Calculated properties

| compound | space group | case | theory | remark | eQV_zz/h at the ¹⁷O nucleus [MHz] | Voronoi atomic spin population ρ [electrons] |
|---|---|---|---|---|---|---|
| monoclinic hafnia | P2$_1$/c | $\mathrm{Ti_{Hf}}$–$\mathrm{C_{O}}$ center, charge +1, spin 1/2, on the O site with 3 Hf at a mean 2.08 Å, about C1 symmetry, nucleus: O with 3 Hf at 2.03 to 2.13 Å, 2.82 Å from the atom with the most spin | r2SCAN on HSE06 geometries | this charge is never the stable one | 0.72 | 0.035 |